Calculations on the (110) surface of tetragonal Sc2Ag3 [I4/mmm, #139] (7.4 Å thin film) with DFT-PBEsol yield a density of states within about 0.2 eV of the Fermi level of 0.977 states/eV per atom. With DFT-PBEsol, we obtain for tetragonal Y2ZnAl [P4/mmm, #123] a formation energy of -0.41 eV per atom. Calculations on orthorhombic Nb5B2As [Fmmm, #69] with r2SCAN+rVV10 yield a density of states within about 0.4 eV of the Fermi level of 0.273 states/eV per atom. Calculations on Y3NiSn5 [P-62m] with DFT-HSE06 (remark: doubtful: it includes the strain energy of another functional's geometry) yield a formation energy of -0.61 eV per atom. With DFT-HSE06, we obtain for the point defect As_V in A15 V3Co (substituted fraction x = 1/24) a substitution energy of -0.33 eV. Calculations on the (010) surface of monoclinic Cs2BaI4 [C2/m, #12] (10.1 Å thin film) with HSE12 yield a computed smallest direct gap of 4.675 eV. With DFT-HSE06, we obtain for the (100) surface of MgSn2Sb2 [Cmc21] (9.5 Å film) (remark: doubtful: this k-mesh is coarse for a metal) a work function of 4.01 eV. With N12-SX, we obtain for the (010) surface of monoclinic NaAlAsO4F [C2/c, #15] (8.5 Å thin film) an ionization energy of 5.20 eV. With DFT (LDA), we obtain for the point defect Fe_Ga (site 2 of 2) in trigonal Sc3Ga2Al3N8 [P3m1, #156] (substituted fraction x = 1/6) a computed widest gap near the Fermi level of 0.777 eV and a computed gap between filled and empty levels of 0.777 eV. With DFT-HSE06, we obtain for the (110) surface of cubic Sr2InSn [Fm-3m, #225] (5.6 Å thin film) (remark: doubtful: it includes the strain energy of another functional's geometry) a surface energy of 0.50 J/m². With DFT-r2SCAN, we obtain for the (010) surface of orthorhombic Pd5NiGeSi2 [Amm2, #38] (5.6 Å thin film) a surface energy of 1.51 J/m². With DFT-HSE06, we obtain for the (010) surface of WGeAs [C2/m] (6.5 Å film) a work function of 4.95 eV.